Compound  Space group  Case  Functional  Remark  Result
TaNbV₃  Cm  at 12 GPa  r²SCAN  -  near-Fermi-level density of states (DOS, window half-width ≈ 0.2 eV) 1.387 states/eV per atom
Ca2PdZnP2  P-6m2  -  PBEsol  -  ΔE_f -0.91 eV per atom
RbPbTlBr₆  P312  +0.75% biaxial strain parallel to (11-20)  PBEsol  -  theoretical direct gap E_g,dir 1.630 eV
WMoO₄  R3m  -  r2SCAN+rVV10  without LO-TO splitting  ω_max(Γ) 749 cm^-1
AlGeSi6  R3  on the lattice of SnGeSi6  vdW-DF  -  near-Fermi-level density of states (DOS, window half-width ≈ 0.2 eV) 0.260 states/eV per atom
Y₆SnGeC₂  Fm-3m  -  HSE06  -  volume 22.7 Å3/atom
MgSc2Zn  P4mm  -  WC  -  volume 20.5 Å3/atom
NiW₃B₄  Cm  under +3.6% shear between [100] and [010]  r²SCAN  -  near-Fermi-level density of states (DOS, window half-width ≈ 0.2 eV) 0.339 states/eV per atom; strain energy 7.750 meV/atom; tangential stress 6.904 GPa
Mg₃AsBr₃  Pm  -  PBEsol  -  ΔE_f -1.15 eV per atom
RuPt  Pmma  -  optB88-vdW  -  near-Fermi-level density of states (DOS, window half-width ≈ 0.2 eV) 1.664 states/eV per atom; ⟨v_F⟩ 2.897 10⁵ m/s
Cs₂Na₂Mg₄As₃P  I4mm  at 8 GPa  r²SCAN  -  ΔV/V -19.58 %
CdZnPb₂Sb₄  I-4  -  SevenNet-l3i5 (machine-learned potential)  -  ΔE_f 0.02 eV per atom
Li₂MnSnSe₄  I-4  -1.5% biaxial strain parallel to (001)  SCAN  -  maximum site-projected spin moment 4.387 Bohr magnetons
cesium bisulfide  P2₁/m  -  PET-MAD-S 1.6+D3(BJ) (machine-learned potential)  -  volume 29.4 Å3/atom
Pt₂Ni₂CuRu₃  Fmmm  +1% biaxial strain parallel to (001)  HSE06  -  volume 13.1 Å3/atom
MgGa4O7  C2/c  at 1.5 GPa  HSE06  -  theoretical E_gap 4.57 eV